Calculated properties

GAM gives CH6BF4N3 (space group R3m) (external pressure of 4 GPa) an average electron effective mass of 2.17 m₀.

r2SCAN predicts that YTaN2O (space group Ima2) has an average electron effective mass of 0.43 m₀.

r2SCAN predicts that BeCd6Te7 (space group R3) has an average electron effective mass of 0.11 m₀.

r2SCAN gives RbK2Tl3I6 (space group C2/m) an average electron effective mass of 0.43 m₀.

LDA gives Ruddlesden-Popper strontium orthotitanate (space group I4/mmm) (+1% (001) biaxial strain) (remark: doubtful) an average electron effective mass of 0.61 m₀.

LDA gives ZnAl4As4S (space group R3m) an average electron effective mass of 0.15 m₀.

AM05 predicts that half-Heusler VCoGe has an average electron effective mass of 0.38 m₀.

r2SCAN gives CsGeTaS5 (space group P-1) (remark: doubtful) an average electron effective mass of 0.53 m₀.

r2SCAN predicts that Na2CaMnP2O8 (space group P-3m1) has an average electron effective mass of 0.89 m₀.

HSE06 gives SnS2O8 (space group C2/m) an average electron effective mass of 0.74 m₀.

HSE06 gives NaHTe (space group P21/m) an average electron effective mass of 0.52 m₀.

mBJ gives Sn3SiS4Se4 (space group P2/m) an average electron effective mass of 0.46 m₀.

r2SCAN gives SbAlO3 (space group Cm) an average electron effective mass of 0.42 m₀.

r2SCAN predicts that beta-lithium orthotantalate (external pressure of 2.5 GPa) has an average electron effective mass of 1.59 m₀.

PBEsol predicts that Cs2InCrCl6 (space group Fm-3m) (remark: not the ground state) has an average electron effective mass of 0.52 m₀.

r2SCAN predicts that Ga2STe2 (space group Imm2) has an average electron effective mass of 0.31 m₀.

r2SCAN+rVV10 gives GaBNP (space group C2/m) an average electron effective mass of 0.43 m₀.

r2SCAN predicts that SnPtS4 (space group Pma2) has an average electron effective mass of 0.68 m₀.

r2SCAN gives K2SF2Cl4 (space group I4/mmm) an average electron effective mass of 0.81 m₀.

rev-vdW-DF2 gives Mo2O2ICl7 (space group P1) an average electron effective mass of 1.26 m₀.

PBEsol gives half-Heusler YNiSb an average electron effective mass of 0.76 m₀.

SCAN predicts that SnSi2O6 (space group C222) has an average electron effective mass of 0.61 m₀.

MVS predicts that K2HgSiTe4 (space group I-42m) (+1.5% uniaxial strain parallel to [001]) has an average electron effective mass of 0.39 m₀.

PBEsol predicts that double perovskite LiLa2RuO6 (+2.4% (001) biaxial strain) (remark: doubtful: the gap is so narrow that the bands may be inverted) has an average electron effective mass of 1.45 m₀.

r2SCAN+D3(BJ) gives Hf2ZrSn2S10 (space group P-3m1) an average electron effective mass of 0.75 m₀.

optPBE-vdW predicts that cinnabar (HgS) (space group P3221) (at 1 GPa) has an average electron effective mass of 0.73 m₀. In the lab, HgS (zinc blende, F-43m) at ambient pressure shows an electron mass of 0.05 m_e.

r2SCAN predicts that TlVF8 (space group Amm2) has an average electron effective mass of 0.56 m₀.

PBEsol gives Sr4ZnCdSi4O2S12 (space group P-4) (+3% uniaxial strain along [100]) an average electron effective mass of 0.34 m₀.

r2SCAN gives In3GaV4O16 (space group C2) (remark: doubtful) an average electron effective mass of 2.60 m₀.

HSE06+D3 gives C14H12N2S4 (space group P-1) (at 2 GPa) (remark: doubtful) an average electron effective mass of 1.89 m₀.

OFR2 predicts that YAuOS (space group Cmme) has an average electron effective mass of 1.73 m₀.

PBEsol gives magnesium germanium arsenide (space group I-42d) (-1.2% (100) biaxial strain) an average electron effective mass of 0.07 m₀.